Relaxed structures from a DFT study of the aqueous cleavage of the Si-Ge bond of SiH(GeH3)(OH)-GeH3 (a cluster model of SiGe) by OH⁻ with N(CH3)4⁺; 3 further explicit waters, its parts already together

They can include metastable forms and fragments. Learned potentials proposed many of the starting structures.

The reactants' complex (4 C, 2 Ge, 27 H, 1 N, 5 O and 1 Si atoms, singlet), relaxed in B3LYP-D4 in a continuum of water:
40
pbc="F F F"
O 0.462 -0.931 2.463
Si 1.903 -0.426 1.934
Ge 1.897 1.928 1.426
Ge 2.652 -1.682 0.016
O -0.822 -2.833 1.164
C -1.259 0.262 -3.593
N -0.614 0.792 -2.349
C -1.041 -0.035 -1.173
C -1.035 2.215 -2.134
C 0.876 0.73 -2.495
O -3.171 -1.303 1.38
O 0.117 -1.696 4.98
O -1.574 0.757 2.445
H -0.298 -2.124 1.648
H 2.987 -0.598 2.957
H 3.073 2.348 0.512
H 0.599 2.374 0.715
H 2.006 2.793 2.708
H 1.483 -2.138 -0.886
H 3.628 -0.886 -0.884
H 3.401 -2.972 0.438
H -0.443 -2.845 0.272
H -2.347 0.317 -3.472
H -0.941 -0.777 -3.734
H -0.937 0.879 -4.441
H -0.73 -1.071 -1.343
H -0.56 0.362 -0.273
H -2.131 0.028 -1.08
H -0.554 2.584 -1.221
H -0.718 2.806 -3.001
H -2.127 2.243 -2.031
H 1.167 -0.314 -2.657
H 1.168 1.349 -3.351
H 1.333 1.109 -1.575
H -2.72 -0.506 1.74
H -2.423 -1.922 1.23
H 0.255 -1.392 4.035
H -0.433 -1.007 5.381
H -0.777 0.144 2.454
H -1.348 1.439 1.795

The products' complex (4 C, 2 Ge, 27 H, 1 N, 5 O and 1 Si atoms, singlet), relaxed in B3LYP-D4 in a continuum of water:
40
pbc="F F F"
O -0.42 -1.158 4.341
Si -1.349 -1.216 2.954
Ge -1.912 1.061 2.397
Ge 2.33 2.704 0.497
O -0.641 -1.941 1.718
C 0.678 -1.217 -2.241
N -0.251 -0.057 -2.434
C -0.782 0.387 -1.105
C -1.392 -0.471 -3.313
C 0.491 1.075 -3.078
O -1.955 -3.264 -0.143
O 2.051 -0.083 3.755
O 1.834 -1.23 1.298
H 0.467 -0.736 4.229
H -2.591 -1.908 3.415
H -2.92 1.177 1.224
H -2.551 1.852 3.571
H -0.674 1.886 1.963
H 1.05 3.335 -0.075
H 2.176 2.509 2.015
H 2.572 1.343 -0.177
H 0.863 -1.503 1.405
H 0.131 -2.023 -1.739
H 1.521 -0.887 -1.623
H 1.032 -1.547 -3.225
H -1.442 1.248 -1.263
H 0.062 0.666 -0.466
H -1.337 -0.442 -0.655
H -0.989 -0.78 -4.285
H -1.915 -1.307 -2.834
H -2.067 0.384 -3.433
H 1.311 1.373 -2.415
H -0.205 1.91 -3.223
H 0.883 0.731 -4.043
H -1.465 -2.739 0.562
H -2.021 -2.663 -0.898
H 2.007 0.877 3.629
H 2.063 -0.458 2.835
H 1.828 -0.519 0.64
H 3.53 3.627 0.218

An intermediate (4 C, 2 Ge, 27 H, 1 N, 5 O and 1 Si atoms, singlet), relaxed in B3LYP-D4 in a continuum of water:
40
pbc="F F F"
O -0.724 -1.35 0.818
Si 0.633 -2.266 0.431
Ge 2.261 -1.538 -1.195
Ge -0.775 -3.32 -1.459
O 1.541 -1.582 1.854
C 0.449 1.916 -0.772
N -0.937 1.997 -1.337
C -1.036 3.179 -2.253
C -1.923 2.146 -0.218
C -1.236 0.742 -2.101
O 1.895 1.077 2.226
O -0.77 0.544 2.966
O 0.324 -1.695 4.281
H -0.655 -0.715 1.564
H 0.833 -3.667 0.928
H 1.624 -0.841 -2.423
H 3.373 -0.572 -0.692
H 3.013 -2.766 -1.782
H -1.377 -2.465 -2.634
H -2.06 -4.096 -0.977
H -0.043 -4.457 -2.269
H 2.407 -2.005 1.949
H 0.651 2.835 -0.209
H 0.502 1.045 -0.111
H 1.158 1.807 -1.6
H -0.308 3.053 -3.063
H -0.815 4.085 -1.677
H -2.055 3.221 -2.657
H -2.93 2.206 -0.648
H -1.838 1.273 0.438
H -1.687 3.063 0.334
H -0.511 0.651 -2.918
H -2.256 0.811 -2.498
H -1.145 -0.108 -1.417
H 2.464 1.167 3.004
H 1.845 0.098 2.058
H 0.108 0.929 2.75
H -0.544 -0.176 3.594
H -0.245 -2.478 4.311
H 0.788 -1.748 3.403

An intermediate (4 C, 2 Ge, 27 H, 1 N, 5 O and 1 Si atoms, singlet), relaxed in B3LYP-D4 in a continuum of water:
40
pbc="F F F"
O -2.164 -0.417 -0.716
Si -2.111 0.133 -2.277
Ge -0.733 2.087 -2.456
Ge -2.981 1.721 1.68
O -1.545 -1.079 -3.229
C 0.557 -0.258 2.385
N 1.455 0.422 1.396
C 2.85 0.473 1.939
C 0.961 1.815 1.15
C 1.448 -0.345 0.108
O -1.22 -2.779 0.303
O 0.968 -3.547 -1.136
O 1.049 -1.683 -3.111
H -2.427 0.226 0.019
H -3.487 0.412 -2.762
H -0.922 2.751 -3.841
H -1.081 3.144 -1.387
H 0.766 1.749 -2.313
H -4.457 2.177 2.1
H -2.41 3.211 1.56
H -2.474 1.508 3.182
H 0.766 -4.419 -1.507
H 0.574 0.313 3.32
H -0.459 -0.279 1.974
H 0.927 -1.277 2.549
H 3.195 -0.554 2.109
H 3.491 0.975 1.204
H 2.837 1.034 2.881
H 1.624 2.297 0.424
H 0.97 2.36 2.102
H -0.06 1.757 0.754
H 2.104 0.165 -0.606
H 0.422 -0.375 -0.271
H 1.81 -1.36 0.306
H -0.936 -2.562 1.204
H -1.556 -1.925 -0.064
H 1.086 -2.355 -2.38
H 0.167 -3.298 -0.606
H -0.569 -1.291 -3.195
H 1.566 -0.928 -2.793
